Calculated properties

Compound, Symmetry, System, Theory, Remark, Result, measured
SC16 gallium monoarsenide, -, -, DFT-r2SCAN, -, cell length a 6.961 Å; ρ 5.696 g/cc; average nearest-neighbor distance ⟨dNN⟩ 2.415 Å, GaAs (F-43m): density 5.32 g/cm³ (semi-insulating)
auric iodide, No. 14, -, MACE-MPA-0 (machine-learned potential), doubtful: it includes the strain energy of another functional's geometry, formation energy -0.22 eV/atom, -
SiSSe, No. 17, -, r²SCAN+D3(BJ), -, mean atomic volume 22.9 Å³ per atom, -
Mg2Cd2S3Se, No. 160, lattice fixed to that of Mg2Zn2S3Se, DFT-r2SCAN, -, average nearest-neighbor distance ⟨dNN⟩ 2.389 Å; Cd-site bond length averaged over the 4 nearest neighbours 2.454 Å, -
HfMo2TiO8, No. 10, -, MACE-MPA-0 (machine-learned potential), -, lowest zone-centre optic mode frequency (negative when imaginary) -204.4 1/cm, -
germanium carbide, No. 166, -, PET-MAD-S 1.6 (machine-learned potential), -, mean atomic volume 12.2 Å³ per atom, -
ZrAgSi2, No. 129, -, DFT-r2SCAN, -, elastic stiffness coefficient c33 170.3 GPa; elastic stiffness coefficient c44 82.67 GPa; isotropic Poisson ratio (VRH) 0.246; polycrystalline longitudinal sound velocity 6.032 km/s; polycrystalline shear wave velocity 3.501 km/s; θD from elastic constants 449.9 K, -
Ti4AuAsO2, No. 187, -, DFT-PBEsol, -, mean atomic volume 12.9 Å³ per atom, -
Ba3Ti2O7, No. 44, (010) plane strained biaxially by -2%, LDA+U, -, electron effective mass m* 0.66 m₀, -
Na2OsCl6, No. 148, -1.5% biaxial (0001) strain at constant perpendicular cell length, HSE12s, -, total magnetic moment per atom 0.22 μB/atom, -
Ag2HgSiS4, No. 31, (001) plane strained biaxially by -1.5%, DFT-r2SCAN, -, onset energy of strong light absorption (abs. coeff. 10/μm) 2.469 eV; reflectance R at λ = 589 nm 24.73 %; refractive index at 589 nm 2.954; imaginary refractive index (589 nm) 0.255; refractive index at 193 nm 2.144; imaginary refractive index (193 nm) 1.558, -
Ni5Ge, No. 67, FM ordering, optPBE-vdW, -, total magnetic moment per atom 0.09 μB/atom, -
CoCu3, No. 221, spin-parallel state, DFT-PBEsol, -, mean atomic volume 11.1 Å³ per atom, -
La3YAu4Sn4, No. 12, -, DFT-r2SCAN, -, Sn-site bond length averaged over the 3 nearest neighbours 2.726 Å, -
CsKMoOF5, No. 44, (010) plane strained biaxially by -2%, DFT-r2SCAN, -, mean atomic volume 18.9 Å³ per atom, -
C4H5NO4Se, No. 2, uniaxial strain ε = +2.4% along [010], HSE06+D3(BJ), doubtful: a label or description may not fit the structure that was computed, E_strained − E_unstrained 0.035 meV atom⁻¹; uniaxial stress (tension positive) 0.121 GPa, -
YZrSbO6, No. 149, -, SevenNet-l3i5 (machine-learned potential), without LO-TO splitting, highest optical phonon frequency at Γ 622 1/cm, -
Ga2AlTe4, No. 39, -, rVV10, doubtful: it includes the strain energy of another functional's geometry, formation energy -0.25 eV/atom, -
NiIr2Cu3, No. 47, -, DFT (LDA), -, mean atomic volume 11.9 Å³ per atom, -
CdCu2I4, I-42m, -, MACE-MPA-0+D3(BJ) (machine-learned potential), -, G_VRH 9.06 GPa; E_VRH 23.95 GPa; elastic stiffness coefficient c11 29.99 GPa; elastic stiffness coefficient c12 21.59 GPa; elastic stiffness coefficient c13 18.16 GPa; elastic stiffness coefficient c33 26.27 GPa, -
Ag4Cu3, No. 139, -, DFT-PBEsol, -, ρ 10.24 g/cc; average nearest-neighbor distance ⟨dNN⟩ 2.612 Å; cell length a 2.801 Å; length of lattice vector c 25.70 Å; Ag-site bond length averaged over the 14 nearest neighbours 2.913 Å, -
Co7Au2, No. 162, -, DFT-r2SCAN, -, total magnetic moment per atom 1.51 μB/atom, -
monoclinic Cu2SiS3, No. 9, (001) plane strained biaxially by +3%, r²SCAN+D3(BJ)-ATM, -, mean atomic volume 17.9 Å³ per atom, -
VWO4, No. 31, -, DFT-PBEsol, -, mean atomic volume 11.2 Å³ per atom, -